Simulation summary

r2SCAN molecular dynamics gives the recoil ejection of AlF from the surface of fluorinated α-Al2O3(0001), with 15.3 bridging F per nm², then modified (O replaced by 2 F: 0.7 per nm²) (kick along the outward normal to the group AlF as a whole with ligands that it shared with its neighbours, which has 2 Al-O, 3 Al-F and 1 F-Al bonds to the surface and whose Al lies 3.50 Å below the highest atom, 1.37 nm² cell at 0 K) (remark: not checked against measurements; may be off, as the trajectory didn't conserve energy well) an outward kinetic energy left to the Al2F6 once it has escaped (estimated after a recoil of 13.75 eV) of 0.06 eV.